Calculated properties

formula & symmetry & case & functional & result \\
\hline
MnTiCl$_6$ & - & two-dimensional (2D) nanosheet, -2.4% biaxial strain in its plane & PBE+D2 & electron affinity 5.51 eV \\
BiPb$_2$NbO$_6$ & Amm2, orthorhombic & - & PBEsol & mean electron effective mass 0.54 m_e \\